First-principles data

| crystal | space group | case | functional | remark | result | observed |
|---|---|---|---|---|---|---|
| VSnS2Se2 | No. 6 | sheet, layer count 1 | PBE+D3(BJ) | doubtful | work function 5.49 eV | - |
| ordered Cd0.75Zn0.25S0.75Se0.25 | No. 46 | neutral antisite S on the Se sublattice, 32-atom supercell | HSE06 | - | computed widest gap near the Fermi level 2.103 eV; computed gap between filled and empty levels 2.103 eV | - |
| ScGaAl2O6 | Cm | - | r2SCAN | - | computed widest gap near the Fermi level 4.530 eV; computed gap between filled and empty levels 4.530 eV | - |
| ordered Zr0.5Ti0.5N | No. 166 | (10-10) facet, film 3.6 angstroms in thickness | PBE | - | mean distance to the nearest neighbour 2.045 Å; distance between the film's outermost nuclei 4.040 Å; shortest distance between two atoms 1.943 Å | - |
| ordered ScHf2.5Zr0.5N | No. 38 | - | PBE | - | energy of mixing from ScZr3N and ScHf3N in the Cmcm structure -6.704 meV/atom | - |
| ordered In0.5Ga0.5S | No. 187 | - | PBE+D3(BJ) | - | computed widest gap near the Fermi level 1.001 eV; computed gap between filled and empty levels 1.001 eV | - |
| LiPd2Cu intermetallic | No. 225 | (110) facet, film 6.4 angstroms in thickness | PBE | - | mean distance to the nearest neighbour 2.548 Å; distance between the film's outermost nuclei 4.678 Å; shortest distance between two atoms 2.485 Å | - |
| rubidium silver bismuth bromide Rb2AgBiBr6 | No. 123 | - | PET-OMAD-S (machine-learned potential) | - | elastic constant C44 1.23 GPa; highest zone-centre vibration of the computed cell 148.7 cm⁻¹ | - |
| iron aluminum fluoride FeAlF5 | No. 71 | (100) facet, film 9.0 angstroms in thickness | PBEsol | - | mean distance to the nearest neighbour 1.811 Å; distance between the film's outermost nuclei 7.718 Å; shortest distance between two atoms 1.722 Å | - |
| rutile-type silica | - | (110) facet, film 11.9 angstroms in thickness | PBEsol | - | ionization energy 8.00 eV | SiO2 (amorphous): ionisation energy 9.4 eV |
| iron | No. 225 | neutral O interstitial, 27-atom supercell | PBEsol | doubtful: the cells may be in different spin or electronic states, so their differences needn't come from the stated change | density of states within about 0.4 eV of the Fermi level 1.399 states/eV per atom; spin polarisation near the Fermi level -1.90 %; net spin moment of the cell 3.804 μB; largest spin moment on one atom 1.793 μB | - |
| ilmenite-type MnNiO3 | - | neutral vacant Mn site, 40-atom supercell, elemental reference states | r2SCAN | - | formation energy 8.54 eV | - |